Calculated properties

With HISS, we obtain for V_N near the SiO2/GaN interface on the polar faces of GaN (interface 2: N-polar GaN(000-1) against SiO2, site 0.7 Å into GaN with 3 Ga and 1 Si neighbours) (remark: one site in one model; shallow levels aren't counted; the defect moves or rebonds away from this site; includes a wider rearrangement of the stack) a stable charge with the Fermi level at the VBM of GaN of 3 e and a stable charge with the Fermi level at the CBM of GaN of 1 e.

With RPBE-D3(0) on r2SCAN+rVV10 geometries, we obtain for one F atom on free-standing graphene with a divacancy whose 4 rim atoms are replaced by N (remark: r2SCAN+rVV10 missed the one such barrier measured; the atom probably desorbs more easily than it passes; partly strain, at r2SCAN+rVV10's lattice constant) a barrier to pass through the sheet from where it lands of 2.25 eV.

With RPBE on rescaled rev-vdW-DF2 geometries, we obtain for fluorine in-diffusion at the stepped Rh(211) surface (F coverage 5.6 nm⁻² (4 per cell), least strongly bound atom, lowest-energy adsorption site → lowest-energy subsurface site (depth ≤ 2.15 Å), others stay on the surface) (remark: not checked against measurements; the saddle leads to a state with a displaced host atom) an overall barrier (without zero-point energy) of 4.30 eV.

Calculations on a surface O atom (bonded to Si, and to In of the adsorbate; 0.4 Å below the adsorbate-free surface's top heavy atom) beside the adsorbed product of the step O-InCl2* + Sb(SiMe3)3 → O-InCl(Sb(SiMe3)2)* + SiMe3Cl (earlier: InCl3 monomer binds at O-H and loses Cl as HCl) on α-cristobalite SiO2(101) surface with 4.9 single silanol groups per nm² (coverage 0.61 × 10¹⁴ cm⁻²) with r2SCAN on r2SCAN+rVV10 geometries (remark: the product may have lower forms; less sure, as electrons probably drifted into a level that the hole pulls down) yield a Bader charge of O (with the core hole, counting its charge) of -0.85 e.

Calculations on an excess Au atom in non-crystalline Cu50Zr50 (largest-void insertion with ionic relaxation, mean of the per-site values) with PBEsol on r2SCAN geometries (remark: not checked against measurements; a learned potential made the glass; other atoms move most in some hops) yield a solution energy at the easiest hop's saddle (against bulk Au) of 0.23 eV.

Calculations on the complex formed by a Sr dopant on a La site and a Si dopant on a La site (Sr_La–Si_La) in A-type lanthanum oxide (charge +1, spin 1/2, about C1 symmetry, nucleus: O with 1 Si at 1.65 Å and 2 La at 2.62 to 2.73 Å, 2.8 Å from the atom with the most spin) with PBEsol on HSE06 geometries (remark: a lower, rearranged state exists) yield an isotropic ¹⁷O hyperfine coupling a of -9.45 MHz, an axial ¹⁷O hyperfine coupling b (A∥ = a + 2b) of -15.6 MHz, a quadrupole coupling eQVzz/h of ¹⁷O of -2.33 MHz and a net spin on the atom (in its Voronoi cell) of 0.100 electrons.

Calculations on the recoil ejection of SiCl from the surface of reconstructed a-Si3N4 surface with NH2 and NH groups, further modified with 0.9 HCl per nm² (centre-of-mass kick of 31.97 eV on SiCl along the outward normal, anchored by 3 Si-N bonds, Si 2.31 Å under the highest atom, 1.16 nm² cell, 0 K, one trajectory, fragment defined as the kicked atoms plus attached ligands, excluding any that came off) with r2SCAN molecular dynamics (remark: a learned potential made the glass) yield a force pulling the departing fragment back (at 5.5 fs) of 8.47 eV/Å, a force pulling the departing fragment back (at 11.09 fs) of 9.79 eV/Å, a force pulling the departing fragment back (at 16.8 fs) of 5.83 eV/Å, a force pulling the departing fragment back (at 23.55 fs) of 3.67 eV/Å, a force pulling the departing fragment back (at 30.45 fs) of 3.49 eV/Å and a force pulling the departing fragment back (at 37.57 fs) of 3.21 eV/Å.

With r2SCAN, we obtain for a Zn atom (bonded to 5 O at 1.96 to 2.21 Å) in amorphous GaZnO_x (Ga/Zn = 1/1) (quenched sample no. 3, free of defects) (remark: such values missed their lab check; a learned potential made the glass) a quadrupole coupling C_Q of ⁶⁷Zn of -12.9 MHz and a field-gradient asymmetry η of 0.69.

Calculations on Rh on C's site in NbC (Fm-3m) with RPBE on r2SCAN geometries (remark: not checked against measurements; the ideal crystal is unstable in this method) yield a solution energy (against bulk Rh and diamond) of 3.30 eV.

With B3LYP-D4/C-PCM, we obtain for the second intermediate (Int2) in aqueous F⁻ cleavage of the Si-Ge bond in the SiH2(GeH3)-GeH3 SiGe cluster model (4 further explicit waters, etchant at 1 mol/L, associative path; at this point: with the bond broken and a new group on the center) a Si-Ge distance (bond to the leaving group) of 3.544 Å, a Si-F distance (new bond) of 1.680 Å and an angle between the new bond and the bond to the leaving group of 160 degrees.

With r2SCAN-D4//ωB97X-D3(BJ), we obtain for the product complex of the gas-phase protolysis Ni(CH2CHCH2)Cp + PH3 → Ni(CH2CHCH2)(PH2) + CpH (spin singlet) (remark: not checked against measurements) an enthalpy at 298 K relative to the separated reactants of 17.3 kJ/mol.

With HSE06 on r2SCAN+rVV10 geometries, we obtain for parallel-stacked bilayer MoGe2N4 (AbBcBbA BcCaCcB) (stacking notation starts at the bottom, capitals mark anions) (remark: not checked against measurements) a mean electrostatic potential at the upper layer's atoms minus the lower's of 118.6 mV.

Calculations on a Rh dopant on a Cd site (Rh_Cd) in zinc-blende cadmium telluride (No. 216) with HSE06 (remark: spin-orbit coupling matters here, and is left out; less sure for a partly filled d or f shell) yield a transition level above valence band (0/-1) of 1.22 eV and a transition level below conduction band (0/-1) of 0.35 eV.

Calculations on the Sb_Si defect 3.3 Å beneath the Ni/Si-terminated (010) surface of NiSi (lattice parameters b < a < c) with rev-vdW-DF2 (remark: this method missed its lab check on pure metals) yield a substitution energy (Sb taken from gaseous SbH3 minus 3/2 H2, Si returned to solid Si) of -0.03 eV and a segregation energy (from the like site 5.0 Å deep, negative if this site is favored) of -0.09 eV.

With r2SCAN, we obtain for a single H trapped at an O vacancy in amorphous In–Ge–O with an In:Ge cation ratio of 5:1 (remark: a learned potential made the glass; not checked against measurements; the RPA puts such levels lower in energy; some of its traps are shallow in r2SCAN, and may ionise in a larger cell) a standard deviation over sites of the transition level (+1/-1) of 0.32 eV and a standard deviation over sites of the transition level (+1/-1, after any downhill hop at each charge) of 0.29 eV.

Calculations on the complex formed by a N dopant on an O site and a Mg dopant on an Al site (N_O–Mg_Al) in alpha-alumina (charge -1, spin 1/2, about C1 symmetry, nucleus: Al with 5 O at 1.88 to 1.97 Å and 1 N at 1.96 Å, 1.96 Å from the atom with the most spin) with PBEsol on HSE06 geometries yield a quadrupole coupling eQVzz/h of ²⁷Al of -5.15 MHz and a net spin on the atom (in its Voronoi cell) of 0.001 electrons.